| crystal | system | theory | remark | isotropic hyperfine interaction with the indium-115 nucleus [MHz] | ¹¹⁵In hyperfine interaction along the principal axis of weakest coupling [MHz] | second-strongest principal hyperfine coupling to the indium-115 nucleus [MHz] | principal ¹¹⁵In hyperfine coupling constant of greatest magnitude [MHz] |
|---|---|---|---|---|---|---|---|
| glassy InGaZnO4 | In atom (neighbours O at 2.02, 2.08, 2.13, 2.25 and 2.30 Å; nearest metal Zn at 2.98 Å; 5.04 Å from the defect) at an O vacancy (charge +1; the missing O was bonded to 1 In, 1 Ga and 1 Zn; nearest metals Ga at 1.9 Å, Zn at 2.3 Å, In at 2.5 Å, Zn at 3.2 Å and In at 3.4 Å) | LAK on r2SCAN geometries | not checked against measurements; a learned potential made the glass; it may ionize in a larger cell; the isotropic part lacks core polarization; this form is never the stable one in HSE06 | 234 | 229 | 229 | 243 |